Calculated properties

orthorhombic La3Cu9Zn2 in Immm, orthorhombic | r2SCAN | La 5d orbital occupancy per atom: 2.7 | mean energy of the filled lanthanum 5d states measured from the Fermi level: -2.51 eV | La 4f orbital occupancy per atom: 0.2 | mean energy of the filled lanthanum 4f states measured from the Fermi level: -1.97 eV | Cu 3d orbital occupancy per atom: 9.7 | mean energy of the filled copper 3d states measured from the Fermi level: -3.12 eV
monoclinic Rb2K2RhO4 in C2/m, monoclinic | r2SCAN | average Bader volume per Rb atom: 25.8 Å^3 | average Bader volume per K atom: 19.5 Å^3 | average Bader volume per Rh atom: 17.1 Å^3 | average Bader volume per O atom: 17.1 Å^3
monoclinic K2Li2ThS4 in C2/m, monoclinic | r2SCAN | average K Bader charge: 0.83 e | average Li Bader charge: 0.87 e | average Th Bader charge: 2.35 e | average S Bader charge: -1.44 e
monoclinic C3H8CaNO7P in P2_1, monoclinic | r2SCAN+rVV10 | electron effective mass at 11° from [10−1]: 3.2 m_0 | electron effective mass along b: 4.0 m_0 | electron effective mass at 9° from [101]: 6.0 m_0
tetragonal RhPtIn4 in P4/mmm, tetragonal | r2SCAN | ρλ figure of merit along the worst transport axis: 10.9 ×10⁻¹⁶ Ω m²
CuBr2 in C2/m | r2SCAN+U+rVV10 | first-neighbor distance r(Cu–Br): 2.42 Å
monoclinic C8H20N4P2S2 in P2_1/c, monoclinic | HSE06 | calculated smallest valence-to-conduction band separation at the same k-point: 3.89 eV | calculated SOC-corrected band gap: 3.84 eV
Co3RhPt4 in Pmma | r2SCAN | average volume per atom: 13.8 Å³ per atom
CeCu2Al5 in Immm | r2SCAN | net magnetization: 0.12 μB/atom
orthorhombic PdCu5Au6 in Immm, orthorhombic | r2SCAN | average Pd Bader charge: -0.05 e | average Cu Bader charge: 0.37 e | average Au Bader charge: -0.30 e
hexagonal Sc3Ru3Ge2As in P-62m, hexagonal | r2SCAN | average Bader volume per Sc atom: 10.4 Å^3 | average Bader volume per Ru atom: 19.4 Å^3 | average Bader volume per Ge atom: 20.6 Å^3 | average Bader volume per As atom: 15.2 Å^3
cubic YAgHgCd in F-43m, cubic | r2SCAN | Re εr at 633 nm wavelength: -14 | absorptive part ε2 of the complex permittivity for 633 nm light: 13
orthorhombic Nb3VMo8 in Immm, orthorhombic | r2SCAN | interband imaginary permittivity ε″ at 3 eV: 22 | interband imaginary permittivity ε″ at 5 eV: 19
orthorhombic Sc2NiPt2Cu in Ibam, orthorhombic | r2SCAN | average Sc Bader charge: 1.67 e | average Ni Bader charge: -0.07 e | average Pt Bader charge: -1.65 e | average Cu Bader charge: 0.03 e
Er2Ni2Pb in Cmmm | r2SCAN | smallest nickel–nickel separation d_min: 2.41 Å | first-neighbor distance r(Er–Ni): 2.81 Å | first-neighbor distance r(Ni–Pb): 2.82 Å
monoclinic CsTi3Si2O(PO4)6 in C2/c, monoclinic | r2SCAN+U | average Bader volume per Cs atom: 37.5 Å^3 | average Bader volume per Ti atom: 7.2 Å^3 | average Bader volume per Si atom: 2.7 Å^3 | average Bader volume per P atom: 2.7 Å^3 | average Bader volume per O atom: 16.2 Å^3
tetragonal Sr2RhN2 in I4/mmm, tetragonal | r2SCAN | hyperbolic bandwidth: 0.00 eV | interband ε2 averaged over 800–2500 nm: 3.6
tetragonal MgZnSn2 in P4/mmm, tetragonal, 119Sn Mössbauer spectrum | r2SCAN | Sn Mössbauer shift δ (w.r.t. CaSnO3 or SnO2): 2.58 mm/s | Sn quadrupole splitting: -0.76 mm/s | Sn-site Vzz: 8.97 ×10²¹ V/m² | tin electric field gradient (EFG) asymmetry parameter: 0.41
orthorhombic ScZn2In in Ama2, orthorhombic | r2SCAN | interband imaginary permittivity ε″ at 0.5 eV: 41 | interband imaginary permittivity ε″ at 0.75 eV: 42 | interband imaginary permittivity ε″ at 1 eV: 41 | interband imaginary permittivity ε″ at 1.25 eV: 34 | interband imaginary permittivity ε″ at 1.5 eV: 29 | interband imaginary permittivity ε″ at 2 eV: 20
orthorhombic Fe3Al2 in Fdd2, orthorhombic | r2SCAN | Fe 3d projected DOS at the Fermi level (states/eV per Fe atom): 0.62 | Al 3p projected DOS at the Fermi level (states/eV per Al atom): 0.17
monoclinic Na2YRhO4 in P2/m, monoclinic | r2SCAN | ΔE_hull: 53 meV/atom | cohesive energy: 5.03 eV per atom | crystal density: 5.20 g/cc
orthorhombic HfVCr in Imma, orthorhombic | r2SCAN | absolute value of the spin moment μS at the V site (SOC included): 0.32 μB | absolute value of the spin moment μS at the Cr site (SOC included): 2.01 μB
orthorhombic BaIn2Ge in Cmcm, orthorhombic | HSE06 | calculated VBM–CBM gap: 0.00 eV
monoclinic K3AsBr6 in P2_1/c, monoclinic | r2SCAN+rVV10 | average volume per atom: 32.9 Å³ per atom
orthorhombic Sr2Ag3 in Cmcm, orthorhombic | r2SCAN | elastic modulus c44: 16.6 GPa | elastic modulus c55: 19.7 GPa | elastic modulus c66: 15.5 GPa
monoclinic YTeO4F in C2/m, monoclinic | r2SCAN | first-neighbor distance r(Te–O): 1.80 Å | first-neighbor distance r(Y–F): 2.18 Å
TiPdAg2 in P4mm | r2SCAN | Ti 3d orbital occupancy per atom: 2.8 | mean energy of the filled titanium 3d states measured from the Fermi level: -1.73 eV | Pd 4d orbital occupancy per atom: 9.3 | mean energy of the filled palladium 4d states measured from the Fermi level: -3.30 eV | Ag 4d orbital occupancy per atom: 9.8 | mean energy of the filled silver 4d states measured from the Fermi level: -4.84 eV
tetragonal Ti4TaRh3 in P4/mmm, tetragonal | r2SCAN | C_abs/V of a small sphere in water (400–700 nm): 12 μm²/μm³ | C_abs/V of a small sphere in water (700–1350 nm): 5.0 μm²/μm³
monoclinic Ta3H2 in C2/m, monoclinic | r2SCAN | reflectance at 450 nm: 51 % | reflectance at 550 nm: 52 % | reflectance at 633 nm: 53 % | reflectance at 650 nm: 53 %
monoclinic LaNiGa11 in C2/m, monoclinic | r2SCAN | density of electronic states at εF: 0.35 per eV per atom
YNi2Ga2B in P4/mmm | r2SCAN | average volume per atom: 14.1 Å³ per atom
CuCo2O4 in I41/amd | r2SCAN+U | calculated smallest valence-to-conduction band separation at the same k-point: 0.33 eV; vs measured: CuCo2O4 (spinel, Fd-3m): optical gap 1.38 eV (powder, direct transition, 32 nm crystallites, diffuse reflectance)